First-principles data

RPBE run on InAlPAs [P3m1], +1% biaxial strain in the (0001) plane finished: atomic volume = 26 A^3/atom
DFT-PBEsol run on trigonal Al3NP2 [No. 156] finished: atomic volume = 17 A^3/atom
DFT (LDA) run on B2 PtAl [Pm-3m], -1.5% biaxial strain in the (001) plane finished: atomic volume = 14 A^3/atom
DFT-r2SCAN run on monoclinic Ge2Sb2Se5 [No. 8] finished: atomic volume = 27 A^3/atom
DFT-r2SCAN run on Pb2Sn2N3F3 [Pmmm] finished: atomic volume = 15 A^3/atom
DFT-PBE run on RuCoNiSi6 [Imm2], at 16 GPa finished: atomic volume = 13 A^3/atom
GFN1-xTB (tight binding) run on orthorhombic Al2InP3 [No. 44] finished: atomic volume = 23 A^3/atom
PW91 run on CsCl-type lithium auride, +1% equibiaxial strain in (111) finished: atomic volume = 16 A^3/atom